DFT results

| crystal | symmetry | method | CIELAB lightness L* | a* | colour coordinate b* | C*ab |
|---|---|---|---|---|---|---|
| YNi2Ir3 | P6/mmm | r2SCAN | 85 | 1 | 2 | 3 |
| BaPd2GaSn | P4/nmm | r2SCAN | 83 | -3 | 17 | 17 |